First-principles data

Formula	Space group	System	Functional	Mean separation of the defect's lithium atom from 3 neighbouring nitrogen atoms [Å]	net spin magnetic moment [μB]
wurtzite GaN	P63mc	interstitial Li, charge +1, C3v symmetry	r²SCAN	1.947	0